Simulation summary

gas-phase reaction AlMeCl2 + HF → AlMeFCl + HCl
functional: ωB97M-V//PBE0-D3(BJ)
Gibbs energy of reaction at 298 K and 1 bar: -25 kJ/mol
Gibbs energy of reaction at 500 K and 1 bar: -25 kJ/mol
Gibbs energy of reaction at 700 K and 1 bar: -26 kJ/mol